First-principles data

HSE predicts that Cd on Ga's site next to a vacancy of Ga in wurtzite GaN in P63mc (net spin 1 μB at charge +1 and 0 μB at charge 0) (remark: the same atoms are lower as another defect; such energies were too low in their lab check) has a vertical emission energy if radiative (electron capture at charge +1) of 1.48 eV, a vertical photoionization energy (electron release from charge 0) of 2.70 eV, a vertical emission energy if radiative (hole capture at charge 0) of 0.51 eV and a vertical photoionization energy (hole release from charge +1) of 1.73 eV.
HSE gives an interstitial N atom (Nᵢ) in ordered Hf₀.₅Zr₀.₅O₂ in Pc (net spin moment: 1 μB for charge +4, 0 μB for charge +3, metastable defect configuration for charge +4) (remark: one charge is never the lowest (negative U); such energies were too low in their lab check) a vertical emission energy if radiative (electron capture at charge +4) of 4.18 eV.
HISS predicts that substitutional Ta on the Al site (Ta_Al) in wurtzite aluminium nitride (total magnetic moment 1 μB for q = +1 and 2 μB for q = 0) (remark: such values missed their lab check) has a vertical emission energy if radiative (electron capture at charge +1) of 1.28 eV, a vertical photoionization energy (electron release from charge 0) of 2.95 eV, a vertical emission energy if radiative (hole capture at charge 0) of 3.67 eV and a vertical photoionization energy (hole release from charge +1) of 5.34 eV.
HISS gives substitutional Nb on the Zr site (Nb_Zr) in monoclinic zirconium(IV) oxide in P2₁/c (total magnetic moment 1 μB for q = 0 and 2 μB for q = -1) (remark: the host also self-traps holes; such values missed their lab check) a vertical emission energy if radiative (hole capture at charge -1) of 3.99 eV and a vertical photoionization energy (hole release from charge 0) of 5.96 eV.
DD-r²SCAN predicts that Cu incorporated on the B sublattice in c-BN (total magnetization (μB): 3 for q = +1, 2 for q = 0) (remark: such values missed their lab check) has a vertical emission energy if radiative (electron capture at charge +1) of 5.25 eV, a vertical photoionization energy (electron release from charge 0) of 6.04 eV, a vertical emission energy if radiative (hole capture at charge 0) of 0.64 eV and a vertical photoionization energy (hole release from charge +1) of 1.43 eV.
HISS gives a substitutional O impurity adjacent to a substitutional Be impurity (O_C–Be_C) in carbon in Fd3̄m (total magnetic moment 1 μB for q = -1 and 0 μB for q = -2) (remark: such values missed their lab check) a vertical emission energy if radiative (electron capture at charge -1) of 0.67 eV, a vertical photoionization energy (electron release from charge -2) of 1.22 eV, a vertical emission energy if radiative (hole capture at charge -2) of 4.80 eV and a vertical photoionization energy (hole release from charge -1) of 5.35 eV.
HSE predicts that an interstitial Cr atom adjacent to a substitutional B impurity (Crᵢ–B_Si) in diamond cubic elemental silicon in Fd3̄m (total magnetic moment 4 μB for q = +1 and 5 μB for q = 0) (remark: such energies were too low in their lab check) has a vertical emission energy if radiative (electron capture at charge +1) of 1.02 eV, a vertical photoionization energy (electron release from charge 0) of 1.08 eV, a vertical emission energy if radiative (hole capture at charge 0) of 0.06 eV and a vertical photoionization energy (hole release from charge +1) of 0.12 eV.
r²SCAN gives substitutional Ge on the La site (Ge_La) in hexagonal lanthanum sesquioxide in P3̄m1 (net spin moment: 1 μB for charge 0, 0 μB for charge -1, metastable defect configuration for charge 0) (remark: one charge is never the lowest (negative U); the host also self-traps holes; such energies were too low in their lab check) a vertical emission energy if radiative (hole capture at charge -1) of 0.62 eV and a vertical photoionization energy (hole release from charge 0) of 2.94 eV.
DD-r²SCAN predicts that substitutional Cu on the Al site (Cu_Al) in rhombohedral lanthanum aluminium oxide (total magnetic moment 2 μB for q = 0 and 1 μB for q = -1) (remark: such values missed their lab check) has a vertical emission energy if radiative (electron capture at charge 0) of 2.64 eV, a vertical photoionization energy (electron release from charge -1) of 4.89 eV, a vertical emission energy if radiative (hole capture at charge -1) of 1.36 eV and a vertical photoionization energy (hole release from charge 0) of 3.60 eV.
DD-r²SCAN gives an As vacancy adjacent to substitutional Zn on the Ga site (V_As–Zn_Ga) in cubic gallium monoarsenide (total magnetic moment 0 μB for q = +2 and 1 μB for q = +1) (remark: one charge is never the lowest (negative U); such values missed their lab check) a vertical emission energy if radiative (electron capture at charge +2) of 0.51 eV and a vertical photoionization energy (hole release from charge +2) of 0.84 eV.
HSE predicts that an In vacancy adjacent to substitutional Mg on the Zn site (V_In–Mg_Zn) in indium gallium zinc oxide in P2/m (cation-ordered model, 6-fold O-coordinated In site, mean neighbour distance 2.19 Å, spin moment 1 μB at charge -2 and 0 μB at charge -3) (remark: the same atoms are lower as another defect; the pair isn't bound at some charges; such energies were too low in their lab check) has a vertical emission energy if radiative (electron capture at charge -2) of 0.21 eV, a vertical photoionization energy (electron release from charge -3) of 2.43 eV, a vertical emission energy if radiative (hole capture at charge -3) of 0.59 eV and a vertical photoionization energy (hole release from charge -2) of 2.81 eV.
HISS gives an oxygen–hafnium divacancy (V_O–V_Hf) in monoclinic hafnium(IV) oxide in P2₁/c (at the O site with 3 Hf neighbors (average distance 2.08 Å), spin moment 1 μB in the -1 charge state and 0 μB in the -2 charge state) (remark: one charge is never the lowest (negative U); the host also self-traps holes; such values missed their lab check) a vertical emission energy if radiative (hole capture at charge -2) of 0.46 eV and a vertical photoionization energy (hole release from charge -1) of 3.90 eV.
HSE predicts that substitutional Cl on the C site adjacent to substitutional As on the Si site (Cl_C–As_Si) in 4H-carborundum in P6₃mc (on h-site C and h-site Si, spin moment 0 μB for charge +2 and 1 μB for charge +1, metastable state at charge +2) (remark: depends on the cell's size; such energies were too low in their lab check) has a vertical emission energy if radiative (electron capture at charge +2) of 0.61 eV, a vertical photoionization energy (electron release from charge +1) of 1.55 eV, a vertical emission energy if radiative (hole capture at charge +1) of 1.59 eV and a vertical photoionization energy (hole release from charge +2) of 2.53 eV.
HSE gives substitutional Cr on the Sn site (Cr_Sn) in rutile tin(IV) oxide (total magnetic moment 2 μB for q = +2 and 1 μB for q = +1) (remark: the spin is unsure; such energies were too low in their lab check) a vertical emission energy if radiative (electron capture at charge +2) of 1.35 eV and a vertical photoionization energy (hole release from charge +2) of 1.51 eV.
DD-r²SCAN predicts that an oxygen–indium divacancy (V_O–V_In) in cubic diindium trioxide (at the In site with 6 O neighbors (average distance 2.19 Å), spin moment 1 μB in the 0 charge state and 0 μB in the -1 charge state) (remark: one charge is never the lowest (negative U); such values missed their lab check) has a vertical emission energy if radiative (electron capture at charge 0) of 0.28 eV and a vertical photoionization energy (electron release from charge -1) of 2.68 eV.
HISS predicts that a vacancy of Ti in tetragonal SrTiO3 in I4/mcm (net spin 1 μB at charge -3 and 0 μB at charge -4) (remark: one charge is never the lowest (negative U); depends on the cell's size; may include a distortion of the host itself; such values missed their lab check) has a vertical emission energy if radiative (electron capture at charge -3) of 1.14 eV and a vertical photoionization energy (hole release from charge -3) of 2.91 eV.
DD-r²SCAN gives substitutional Cu on the Y site (Cu_Y) in bixbyite yttrium sesquioxide (at the Y site with 6 O neighbors (average distance 2.28 Å), spin moment 2 μB in the +2 charge state and 1 μB in the +1 charge state) (remark: the same atoms are lower as another defect; such values missed their lab check) a vertical emission energy if radiative (electron capture at charge +2) of 4.33 eV.
r²SCAN predicts that substitutional Re on the W site (Re_W) in 2H-tungsten(IV) selenide (total magnetic moment 1 μB for q = 0 and 0 μB for q = -1) (remark: one charge would lose its carrier to a band; such energies were too low in their lab check) has a vertical emission energy if radiative (hole capture at charge -1) of 1.03 eV.
HSE predicts that Rh on In's site in zinc-blende InP in F-43m (net spin 1 μB at charge +1 and 2 μB at charge 0) (remark: the spin is unsure; such energies were too low in their lab check) has a vertical emission energy if radiative (electron capture at charge +1) of 0.66 eV, a vertical photoionization energy (electron release from charge 0) of 1.03 eV, a vertical emission energy if radiative (hole capture at charge 0) of 0.32 eV and a vertical photoionization energy (hole release from charge +1) of 0.69 eV.
r²SCAN predicts that substitutional Y on the Ge site (Y_Ge) in quartz-type germanium(IV) oxide (total magnetic moment 2 μB for q = +1 and 1 μB for q = 0) (remark: it has rearranged away from the named sites; the same atoms are lower as another defect; the spin is unsure; such energies were too low in their lab check) has a vertical emission energy if radiative (electron capture at charge +1) of 2.61 eV and a vertical photoionization energy (hole release from charge +1) of 1.61 eV.
HISS predicts that Al on Ge's site next to In on Ge's site in diamond-cubic Ge in Fd-3m (net spin 1 μB at charge -1 and 0 μB at charge -2) (remark: the pair isn't bound at some charges; such values missed their lab check) has a vertical emission energy if radiative (electron capture at charge -1) of 0.26 eV, a vertical photoionization energy (electron release from charge -2) of 0.64 eV, a vertical emission energy if radiative (hole capture at charge -2) of 0.42 eV and a vertical photoionization energy (hole release from charge -1) of 0.80 eV.
HISS gives substitutional Re on the Ga site (Re_Ga) in monoclinic gallium sesquioxide (Ga site in a shell of 4 O, mean radius 1.84 Å, charge states +4 and +3 with net moments of 0 μB and 1 μB respectively, the +3 state being metastable) (remark: such values missed their lab check) a vertical emission energy if radiative (electron capture at charge +4) of 2.23 eV.
DD-r²SCAN gives an Al vacancy (V_Al) in zinc-blende aluminium arsenide in F4̄3m (total magnetic moment 3 μB for q = 0 and 2 μB for q = -1) (remark: the spin is unsure; such values missed their lab check) a vertical emission energy if radiative (electron capture at charge 0) of 1.18 eV, a vertical photoionization energy (electron release from charge -1) of 1.77 eV, a vertical emission energy if radiative (hole capture at charge -1) of 0.58 eV and a vertical photoionization energy (hole release from charge 0) of 1.17 eV.
HISS predicts that substitutional N on the O site (N_O) in zircon (ZrSiO₄) (total magnetic moment 1 μB for q = 0 and 0 μB for q = -1) (remark: such values missed their lab check) has a vertical emission energy if radiative (electron capture at charge 0) of 2.84 eV, a vertical photoionization energy (electron release from charge -1) of 5.55 eV, a vertical emission energy if radiative (hole capture at charge -1) of 1.87 eV and a vertical photoionization energy (hole release from charge 0) of 4.58 eV.